DFT results

Crystal	Space group	Method	Result
rhombohedral Mg3OsO6	R-3	HSE06	calculated energy gap for one spin direction 2.97 eV
orthorhombic Y(NH3)(BH4)3	Cmc21	r2SCAN+rVV10	calculated direct-gap volume deformation potential a_V 1.04 eV; bulk modulus 13.3 GPa
LiV3O8	P21/m	r2SCAN shifted to the HSE06 gap	long-wavelength index of refraction 2.31; high-frequency relative permittivity 5.32; refractive index at 589 nm 2.43; Δn(λ → ∞) 0.283; birefringence Δn at 589 nm 0.342; reciprocal dispersive power 13
tetragonal LaPaN2Te	I4mm	r2SCAN shifted to the HSE06 gap with spin–orbit coupling	refractive index at 589 nm (E ⊥ c) 3.66; n_c(589 nm) 3.34
monoclinic RbMgSnTe3	P21/m	r2SCAN+rVV10	calculated E_g^SOC 0.00 eV
tetragonal Zr2Ru5SiB2	P4/mbm	r²SCAN	mean Bader effective charge Q_B of Zr 1.69 e; mean Bader effective charge Q_B of Ru -0.59 e; mean Bader effective charge Q_B of Si 0.33 e; mean Bader effective charge Q_B of B -0.37 e
RbNi2Se3	R-3m	r²SCAN	E above hull 2 meV/atom; E_coh per atom 3.59 eV atom⁻¹; mass density 5.03 g/cm3
PbCl4	C2/c	r2SCAN+rVV10	elastic tensor component C46 -0.8 GPa
monoclinic ScCu2Si3	C2/m	r²SCAN	Sc-site V_zz 1.09 ×10²¹ V/m²; asymmetry parameter of the electric field gradient at Sc 0.38; magnitude of e²qQ/h at the Sc site 5.77 MHz; highest-frequency Sc NQR line 1.22 MHz
Co2PdPt9	P4/mmm	r²SCAN	Co 3d PDOS at E_F (states/eV/Co atom) 0.53; Pd 4d PDOS at E_F (states/eV/Pd atom) 0.68; Pt 5d PDOS at E_F (states/eV/Pt atom) 0.86
rhombohedral CaLa2VO6	R-3	r2SCAN+U shifted to the HSE06 gap	threshold energy for direct absorption of 1 per micrometer 2.94 eV; calculated absorption onset relative to the band gap 0.09 eV; threshold energy for direct absorption of 10 per micrometer 2.97 eV; α_dir(589 nm) 0.00 per μm; ideal solar conversion efficiency of a 0.5 micron thick PV cell without phonon-assisted absorption 2.6 %
Pd12AuB4	Im-3	r²SCAN	optical absorption per unit volume of a small spherical particle in water between 400 and 700 nm 19 μm²/μm³; optical absorption per unit volume of a small spherical particle in water between 700 and 1350 nm 5.9 μm²/μm³
SbClF8	P-1	HSE06	calculated direct band gap 5.43 eV; calculated E_g^SOC 5.43 eV; calculated lowest direct bandgap including spin-orbit interaction 5.43 eV
Sc2PdZn3	Fmmm	r²SCAN	Sc 3d electron count per atom (filled states) 2.0; scandium 3d band centre (filled states only, Fermi level at zero) -1.78 eV; Pd 4d electron count per atom (filled states) 9.4; palladium 4d band centre (filled states only, Fermi level at zero) -3.26 eV; Zn 3d electron count per atom (filled states) 9.9; zinc 3d band centre (filled states only, Fermi level at zero) -7.28 eV
monoclinic ZrI4	C2/c	r2SCAN+rVV10	Zr-site V_zz -2.34 ×10²¹ V/m²; asymmetry parameter of the electric field gradient at Zr 0.52; magnitude of e²qQ/h at the Zr site 9.97 MHz; highest-frequency Zr NQR line 2.85 MHz
orthorhombic CsAs2Se3	Pnma	r2SCAN with spin–orbit coupling	magnitude of the valence-band spin splitting 0.00 meV; valence-band spin-splitting coefficient α 0.00 eV Å; conduction-electron spin splitting 0.00 meV; coefficient α of the linear-in-k spin splitting in the conduction band 0.00 eV Å